Calculated properties

crystal & symmetry & system & theory & remark & Q_Bader(Si), q = +7 [e] & Q_Bader(Si), q = +5 [e] & Q_Bader(Si), q = +3 [e] & Q_Bader(Si), q = +1 [e] & Q_Bader(Si), q = -1 [e] \\
\hline
Ta3N5 & Cmcm & Si on N's site, on the 8f site with 4 Ta neighbours at a mean 2.12 Å & DFT (r2SCAN) & this charge state isn't settled & 3.13 & 3.17 & 2.12 & 0.99 & 1.01 \\